{"formula": "Pca2_1 HfO2 (001) slab in vacuum (6 cation layers)", "case": "polar axis [001], 1×2 slab with 2 OH⁻ added to the positively poled face and 2 H⁺ to the negatively poled face, 2 Hf replaced by Sc and 1 O removed per 52 Å² cell, Sc in the outermost cation layer of the positively poled face", "xc": "one-shot HSE06 on r2SCAN+rVV10 orbitals and geometries", "remark": "not checked against measurements", "solution energy (taking up bixbyite Sc2O3 and giving off monoclinic HfO2) [eV per Sc]": 0.033}